Calculated properties

compound	space group	method	remark	onset of direct absorption at 1 per μm [eV]	calculated onset above band gap [eV]	onset of direct absorption at 10 per μm [eV]	direct absorption at 589 nm [per μm]	efficiency of an ideal solar cell 0.5 μm thick by direct absorption [%]
1T-Li2MnO2	-	r2SCAN+U shifted to the HSE06 gap	-	5.01	0.69	5.31	0.00	0.0
SrAl2Cm2O7	I4/mmm, #139	r2SCAN shifted to the HSE06 gap	-	4.99	0.25	5.60	0.00	0.0
Ca5Zr3F22	P21212, #18	r2SCAN shifted to the HSE06 gap	-	8.08	0.30	8.99	0.00	0.0
K2IF7	C2/c, #15	r2SCAN shifted to the HSE06 gap	-	5.03	0.06	5.06	0.00	0.0
Ni3TiSn2(PO4)6	R3, #146	r2SCAN+U shifted to the HSE06 gap	-	3.86	0.33	4.35	0.00	0.4
C10H18BaN2O18	C2/m	r2SCAN+rVV10 shifted to the HSE06 gap	-	5.31	0.42	6.11	0.00	0.0
Te2SO7	Pmn21, #31	r2SCAN+rVV10 shifted to the HSE06 gap	-	5.01	0.06	5.24	0.00	0.0
C14H15N3O	P21, #4	r2SCAN+rVV10 shifted to the HSE06 gap	-	5.15	0.71	5.59	0.00	0.0
C7H4N2O2	P212121	r2SCAN+rVV10 shifted to the HSE06 gap	-	3.74	0.00	3.75	0.00	0.4
NH4Ho(SO4)2·H2O	P21/c, #14	r2SCAN shifted to the HSE06 gap	4f levels left out	7.99	0.40	8.42	0.00	0.0
Mg7SiN6	Ibam	r2SCAN shifted to the HSE06 gap	-	3.05	0.25	4.19	0.00	3.8
C14H22O2	P21	r2SCAN+rVV10 shifted to the HSE06 gap	-	6.36	0.86	7.42	0.00	0.0